When hexagonal MgZn₂Te₃ (space group No. 186) is calculated with r²SCAN, the average electron effective mass is 0.14 m_e.
When rhombohedral ordered AlAs₀.₈Sb₀.₂ (space group No. 160) is calculated with GGA-PBEsol, the average electron effective mass is 0.32 m_e.
When trigonal ordered GaSe₀.₇₅S₀.₂₅ (space group No. 156) (under biaxial strain of +1% in the (0001) plane) is calculated with optB86b-vdW, the average electron effective mass is 0.11 m_e.
We ran GGA-PBEsol on rhombohedral ordered In₀.₆Ga₀.₄P (space group No. 160) and found that its average electron effective mass is 0.07 m_e.
We ran GGA-PBEsol on monoclinic Sn₃CO₈ (space group No. 5) and found that its average electron effective mass is 0.32 m_e.
We ran GGA-PBE on half-Heusler ScNiSb (space group F-43m) (remark: doubtful: the gap is so narrow that the bands may be inverted) and found that its average electron effective mass is 0.84 m_e.
When hexagonal InScS₃ (space group No. 194) is calculated with r2SCAN+rVV10, the average electron effective mass is 1.03 m_e.
When orthorhombic InPO₄ (space group No. 65) is calculated with GGA-PBE, the average electron effective mass is 0.22 m_e.